r²SCAN run on monoclinic Mn2GaN in #12 finished: avg. Bader vol. (Mn) = 10.4 Å³, avg. Bader vol. (Ga) = 17.2 Å³, avg. Bader vol. (N) = 9.9 Å³
r²SCAN run on A15 Cr3Si finished: bulk modulus K = 147 GPa
r²SCAN run on monoclinic Tl2NiNp3O12 in #12 finished: valence-band separation Ev1 − Ev2 within the VBM spin channel = 0.35 eV, energy distance to the opposite-spin VBM = 0.21 eV
HSE06 run on triclinic LaY3Mo4O14 in #2 finished: computed band gap Eg = 0.84 eV
r2SCAN+U run on orthorhombic ZnNi4O6 in #63 finished: shortest Ni–O bond length = 1.91 Å, shortest Zn–O bond length = 2.01 Å
r²SCAN run on monoclinic Ca2Pt2Ga3Sn in #8 finished: formation enthalpy = -0.84 eV atom⁻¹
r2SCAN+rVV10 run on cubic Cs9Fe2Se7 in #198 finished: E_hull = 0.0 meV/atom, cohesion energy = 3.20 eV atom⁻¹, crystallographic density Dx = 4.46 g/cm3
r²SCAN run on cubic Lu3TlN in #221 finished: Lu 5d PDOS at EF (states/eV/Lu atom) = 0.56, Lu 4f PDOS at EF (states/eV/Lu atom) = 0.002, Tl 6s PDOS at EF (states/eV/Tl atom) = 0.001, Tl 6p PDOS at EF (states/eV/Tl atom) = 0.009, N 2p PDOS at EF (states/eV/N atom) = 0.033